AlN(10-10) (clean surface), C atom (in C8H24N4Ta; bonded to 3 H and N; C-N 1.48 Å; one of 6 alike) of reacted Ta(NMe2)5 (split into C8H24N4Ta (on Al and N) and C2H6N (on Al)), coverage 0.59 × 10¹⁴ cm⁻² by r2SCAN+rVV10 (remark: other products may be lower) -> minimum C–H bond length 1.09 Å, longest C–H bond 1.10 Å, height relative to the topmost heavy atom of the surface before adsorption 2.6 Å
pristine β-Si3N4(0001), C atom (in C5H16NSi2; bonded to 3 H and Si; one of 5 alike) of reacted SiMe3(NHSiMe3) (split into C5H16NSi2 (on N and Si) and CH3 (on Si)), coverage 0.67 × 10¹⁴ cm⁻² by r2SCAN+rVV10 (remark: the surface is metastable, as it has a lower form; other products may be lower) -> minimum C–H bond length 1.09 Å, longest C–H bond 1.10 Å, bonded C–Si distance 1.86 Å, height relative to the topmost heavy atom of the surface before adsorption 2.3 Å
H/Ge(100)-(2×1) (1 ML, one H per dimer atom), C atom (in C2H6Al; bonded to 3 H and Al; one of 2 alike) of the adsorbed product of the step Ge-H* + AlMe3 → Ge-AlMe2* + CH4, coverage 0.78 × 10¹⁴ cm⁻² by r2SCAN+rVV10 (remark: the product may have lower forms) -> minimum C–H bond length 1.09 Å, longest C–H bond 1.10 Å, bonded C–Al distance 1.95 Å, height relative to the topmost heavy atom of the surface before adsorption 3.7 Å
amorphous InGaZnO4 bearing 6.9 OH groups per square nanometer, C atom (in C6H16HfN2; bonded to 3 H and C; 0.6 Å below the adsorbate-free surface's top heavy atom) of the adsorbed product of the step O-H* + O-Hf(NEtMe)3* → (O)2Hf(NEtMe)2* + HNEtMe (earlier: Hf(NEtMe)4 binds at O-H and loses NEtMe as HNEtMe), coverage 0.86 × 10¹⁴ cm⁻² by r2SCAN+rVV10 (remark: one small patch, and a learned potential made the glass; the surface is metastable, as it has a lower form; the product may have lower forms) -> minimum C–H bond length 1.09 Å, longest C–H bond 1.10 Å, r(C-C) 1.52 Å
hydroxylated rutile SnO2(110), with 4.7 terminal OH and 4.7 bridging OH per nm², C atom (in C4H12N2Sn; bonded to 3 H and N; one of 4 alike) of the adsorbed product of the step O-H* + O-Sn(NMe2)3* → (O)2Sn(NMe2)2* + HNMe2 (earlier: Sn(NMe2)4 binds at O-H and loses NMe2 as HNMe2), coverage 0.78 per nm² by r2SCAN+rVV10 (remark: the product may have lower forms) -> minimum C–H bond length 1.09 Å, longest C–H bond 1.10 Å, bonded C–N distance 1.45 Å, height relative to the topmost heavy atom of the surface before adsorption 2.9 Å
hydroxylated monoclinic HfO2(-111), with 2.3 terminal OH and 2.3 bridging OH per nm², C atom (bonded to 3 H and C; 1.6 Å above the adsorbate-free surface's top heavy atom) of intact adsorbed Hf(NEt2)4, coverage 0.57 per nm² by r2SCAN+rVV10 (remark: at best metastable, as a reacted form is lower) -> minimum C–H bond length 1.09 Å, longest C–H bond 1.10 Å, r(C-C) 1.53 Å
TiN(100) (clean surface), C atom (bonded to 2 H, and to N and Ti of the surface) of intact adsorbed CH2, coverage 0.86 × 10¹⁴ cm⁻² by r2SCAN+rVV10 -> minimum C–H bond length 1.10 Å, longest C–H bond 1.11 Å, adsorbate–surface C–N bond length 1.46 Å, adsorbate–surface C–Ti bond length 2.16 Å, height relative to the topmost heavy atom of the surface before adsorption 1.4 Å
uncovered, distorted (100) face of TaN in its cubic phase, C atom (bonded to 3 H and Ga, and to Ta of the surface; one of 2 alike) of intact adsorbed GaMe3, coverage 0.65 × 10¹⁴ cm⁻² by r2SCAN+rVV10 (remark: the thin slab distorts; the surface is metastable, as it has a lower form) -> minimum C–H bond length 1.09 Å, longest C–H bond 1.10 Å, bonded C–Ga distance 2.04 Å, adsorbate–surface C–Ta bond length 2.61 Å, height relative to the topmost heavy atom of the surface before adsorption 1.9 Å
Ru(0001) (clean surface), C atom (bonded to 3 H and C, and to Ru of the surface) of intact adsorbed Hf(MeCp)2Me(OMe), coverage 0.63 × 10¹⁴ cm⁻² by r2SCAN+rVV10 (remark: partly dissociated, with a bond stretched by over 18%; at best metastable, as a reacted form is lower) -> minimum C–H bond length 1.09 Å, longest C–H bond 1.14 Å, r(C-C) 1.48 Å, adsorbate–surface C–Ru bond length 2.61 Å, height relative to the topmost heavy atom of the surface before adsorption 2.6 Å
Ir(111) surface with a 1/4 ML (2×2) oxygen overlayer in fcc hollow sites, C atom (bonded to 2 H, N and C; C-N 1.39 Å, C-C 1.51 Å) of intact adsorbed SiH3(NEt2), coverage 0.98 × 10¹⁴ cm⁻² by r2SCAN+rVV10 (remark: at best metastable, as a reacted form is lower) -> minimum C–H bond length 1.09 Å, longest C–H bond 1.26 Å, height relative to the topmost heavy atom of the surface before adsorption 1.8 Å
NH2/H-terminated Si(100)-(2×1) (one of each per dimer, all NH2 on the same side of the dimer row), C atom (bonded to 3 H and Ga; one of 3 alike) of intact adsorbed GaMe3, coverage 0.85 × 10¹⁴ cm⁻² by r2SCAN+rVV10 -> minimum C–H bond length 1.09 Å, longest C–H bond 1.10 Å, bonded C–Ga distance 1.99 Å, height relative to the topmost heavy atom of the surface before adsorption 1.5 Å
Mo(110) (clean surface), C atom (bonded to 2 H, N and C; one of 4 alike) of intact adsorbed Hf(NEtMe)4, coverage 0.65 × 10¹⁴ cm⁻² by r2SCAN+rVV10 -> minimum C–H bond length 1.09 Å, longest C–H bond 1.12 Å, bonded C–N distance 1.47 Å, r(C-C) 1.53 Å, height relative to the topmost heavy atom of the surface before adsorption 2.8 Å
clean anatase-TiO2(101) slab, C atom (bonded to 3 H and C; one of 3 alike) of intact adsorbed GaEt3, coverage 0.86 × 10¹⁴ cm⁻² by r2SCAN+rVV10 -> minimum C–H bond length 1.09 Å, longest C–H bond 1.10 Å, r(C-C) 1.53 Å, height relative to the topmost heavy atom of the surface before adsorption 2.0 Å
α-cristobalite SiO2(101) surface with 2.4 OSi(CH3)3 and 2.4 OH groups per nm², C atom (in a molecule with no bond to the surface; bonded to 3 H and N; one of 8 alike) of intact adsorbed Zr(NMe2)4, coverage 0.61 × 10¹⁴ cm⁻² by r2SCAN+rVV10 (remark: one of several forms of this termination) -> minimum C–H bond length 1.09 Å, longest C–H bond 1.10 Å, bonded C–N distance 1.44 Å, height relative to the topmost heavy atom of the surface before adsorption 4.1 Å